Computed values

DFT-HSE06 predicts that a substitutional zinc impurity at the aluminum site neighboring a substitutional zinc impurity at the aluminum site in AlN (charge -1, spin 1/2, about Cs symmetry, nucleus: Al with 4 N at 1.87 to 1.91 Å, 4.36 Å from the atom with the most spin, mean of 2 alike) (remark: the isotropic part lacks core polarization) has an isotropic ²⁷Al HFCC of -4.20 MHz and a ²⁷Al dipolar hyperfine coupling b (A∥ = a_iso + 2b) of 0.58 MHz.
DFT-HSE06 gives a substitutional yttrium impurity at the aluminum site neighboring a substitutional yttrium impurity at the aluminum site in alpha-Al2O3 (charge -1, spin 1/2, about C1 symmetry, nucleus: Al with 6 O at 1.79 to 2.05 Å, 4.91 Å from the atom with the most spin) (remark: the isotropic part lacks core polarization) an isotropic ²⁷Al HFCC of 47.8 MHz and a ²⁷Al dipolar hyperfine coupling b (A∥ = a_iso + 2b) of 1.93 MHz.
DFT-HSE06 gives a substitutional aluminum impurity at the hafnium site neighboring a substitutional lutetium impurity at the hafnium site in baddeleyite-type HfO2 (charge -1, spin 1/2, about C1 symmetry, nucleus: Al with 6 O at 1.85 to 2.16 Å, part of the defect, 1.89 Å from the atom with the most spin) (remark: this charge is never the stable one; the isotropic part lacks core polarization) an isotropic ²⁷Al HFCC of -13.7 MHz and a ²⁷Al dipolar hyperfine coupling b (A∥ = a_iso + 2b) of 0.83 MHz.
DD-PBE0 on HSE06 geometries predicts that a substitutional aluminum impurity at the titanium site neighboring a substitutional fluorine impurity at the oxygen site in tetragonal TiSrO3 (charge +1, spin 1/2, on the O site with 4 Sr and 2 Ti at a mean 2.49 Å, about C1 symmetry, nucleus: Al with 5 O at 1.87 to 1.88 Å and 1 F at 2.00 Å, part of the defect, 1.87 Å from the atom with the most spin) (remark: some of the distortion may be the host's own; the isotropic part lacks core polarization) has an isotropic ²⁷Al HFCC of -25.1 MHz and a ²⁷Al dipolar hyperfine coupling b (A∥ = a_iso + 2b) of -0.61 MHz.